- VN (P$\bar{6}$m2), solute Sn atoms, chemical potentials bounded by the elemental phases or spontaneous vacancy formation, competing compounds not considered: PBEsol on r²SCAN geometries (remark: the same calculation in r2SCAN missed its lab check; this route is in doubt) equilibrium activation energy for diffusion by the V vacancy mechanism, relative to its most stable site (V-rich limit) 6.96 eV, equilibrium activation energy for diffusion by the N vacancy mechanism, relative to its most stable site (V-rich limit) 7.25 eV, equilibrium activation energy for diffusion by the V vacancy mechanism, relative to its most stable site (N-rich limit) 4.20 eV, equilibrium activation energy Q for diffusion via N vacancies in the N-rich limit, measured from its lowest-energy site 15.52 eV
- V$_2$N (P$\bar{3}$1m), solute Cd atoms, chemical potentials bounded by the elemental phases or spontaneous vacancy formation, competing compounds not considered: optB86b-vdW on r²SCAN geometries (remark: the same calculation in r2SCAN missed its lab check) equilibrium activation energy for diffusion by the V vacancy mechanism, relative to its most stable site (V-rich limit) 5.13 eV, equilibrium activation energy for diffusion by the V vacancy mechanism, relative to its most stable site (N-rich limit) 3.48 eV